Computed values

crystal  symmetry  case  theory  result
D022-Ga3Ti  -  -1% uniaxial strain along [110]  DFT (PBEsol)  DOS near EF (about ±0.2 eV) 0.360 states/eV per atom; mean Fermi velocity ⟨vF⟩ 5.593 10⁵ m/s
orthorhombic WNb2HfN4  Pmm2, #25  -  DFT (PBE)  DOS near EF (about ±0.2 eV) 0.198 states/eV per atom